First-principles data

* B20 PdAl: LDA DOS near EF (about ±0.4 eV) 0.272 states/eV per atom
* tetragonal Ba2SrMg (P4/mmm): r2SCAN+SOC DOS near EF (about ±0.4 eV) 1.190 states/eV per atom
* tetragonal Ba4InO (I41/a): TM DOS near EF (about ±0.4 eV) 1.051 states/eV per atom
* orthorhombic Pd4Cu5 (Immm), neutral missing Cu atom (V_Cu) (next to 8 Cu and 4 Pd), 27 atoms/cell: r²SCAN DOS near EF (about ±0.4 eV) 0.619 states/eV per atom
* monoclinic PdAu3In (C2/c): PBEsol DOS near EF (about ±0.4 eV) 0.295 states/eV per atom
* triclinic AgP2F12 (P-1): vdW-DF-cx (remark: doubtful: the average over energy may be far from the value at the Fermi level itself, and can even change the other way) DOS near EF (about ±0.4 eV) 0.252 states/eV per atom
* rhombohedral Si2GeSn (R-3m), Co substitutional on Si (Co_Si) (next to 3 Ge and 1 Sn), on 1 of 16 sublattice sites: HSE06 DOS near EF (about ±0.4 eV) 0.113 states/eV per atom
* trigonal TaW2MoP4 (P3m1), B substitutional on P (B_P) (next to 3 Mo and 3 W), on 1 of 16 sublattice sites: r2SCAN+D3(BJ)-ATM DOS near EF (about ±0.4 eV) 0.383 states/eV per atom
* hexagonal InBi (P-6m2), Hg substitutional on In (Hg_In), on 1 of 18 sublattice sites: r²SCAN (remark: doubtful: the cells may differ in a second way, such as a distortion that only some of them made, so their differences needn't come from the stated change) DOS near EF (about ±0.4 eV) 0.458 states/eV per atom
* tetragonal Sr2MgIr4Ge3 (P-4m2): HSE03 DOS near EF (about ±0.4 eV) 0.313 states/eV per atom
* orthorhombic V2MoSi (Ama2): PBEsol DOS near EF (about ±0.4 eV) 0.822 states/eV per atom
* hexagonal Rb2Mo3As3 (P-6m2): r2SCAN+rVV10 DOS near EF (about ±0.4 eV) 0.501 states/eV per atom